Calculations on I replacing Se in BeZnSe<sub>2</sub> (No. 115) (1 out of 16) with r²SCAN+rVV10 yield a substitution energy of 2.82 eV.

With hybrid DFT (HSE06), we obtain for S replacing P in CuAl<sub>3</sub>P<sub>2</sub>Se<sub>2</sub> (No. 115) (1 out of 8) (remark: doubtful: it includes the strain energy of another functional's geometry) a substitution energy of 0.83 eV.

With mBEEF, we obtain for Sc replacing Hf (16-fold site) in HfCr<sub>3</sub> (No. 12) (1 out of 9) (remark: doubtful: it includes the strain energy of another functional's geometry) a substitution energy of 0.75 eV.

With hybrid DFT (HSE06), we obtain for Sb replacing W in MnWN<sub>2</sub> (No. 194) (1 out of 8) (remark: doubtful: it includes the strain energy of another functional's geometry) a substitution energy of 8.15 eV.

With hybrid DFT (HSE06), we obtain for F substituting for O in H4CrO2Cl2 (C2/m) (1 in 6) (remark: not the ground state; doubtful: it includes the strain energy of another functional's geometry) a substitution energy of 3.55 eV.

With r²SCAN+D3(BJ)-ATM, we obtain for Cu replacing Be in strontium tetrafluoroberyllate (SrBeF<sub>4</sub>) (No. 14) (1 out of 8) (remark: doubtful: it includes the strain energy of another functional's geometry) a substitution energy of 6.26 eV.

Calculations on Sn replacing Pb (site 3 of 3) in Pb<sub>3</sub>Cd<sub>4</sub>S<sub>5</sub>Se<sub>2</sub> (No. 1) (1 out of 6) with DFT (r2SCAN) (remark: doubtful: it includes the strain energy of another functional's geometry) yield a substitution energy of 0.54 eV.

Calculations on Li substituting for Zr (8-fold site) in Zr3GeO8 (I-42m) (1 in 6) with DFT-PBEsol yield a substitution energy of 11.52 eV.

Calculations on Cu replacing Ge in chalcopyrite cadmium germanium diphosphide (No. 122) (1 out of 10) with DFT (r2SCAN) yield a substitution energy of 2.01 eV.

Calculations on S substituting for Sb in HgSbP (P3m1) (1 in 9) with PET-OMAD-S (machine-learned potential) yield a substitution energy of 0.56 eV.

Calculations on In substituting for B in Mg3BN3 (P4/mmm) (1 in 8) with r²SCAN+rVV10 yield a substitution energy of 5.26 eV.

With hybrid DFT (HSE06), we obtain for S replacing O in Sc<sub>3</sub>GaO (No. 221) (1 out of 7) a substitution energy of 3.66 eV.